First-principles data

HSE06 predicts that a Si atom (bonded to 3 O at 1.58 to 1.62 Å and 1 Cl at 2.01 Å; bonded to the added Cl; 4.2 Å into the amorphous SiO2 from the interface) at a Si dangling bond (backed by three O) with added Cl (charge 0; 4.6 Å into the amorphous SiO2 from the interface) in a stack of (110)Si/SiO$_2$ structure (remark: one small model of the interface) has a ground-state intrinsic atomic orbital charge q$_{IAO}$ of Si of 1.68 e.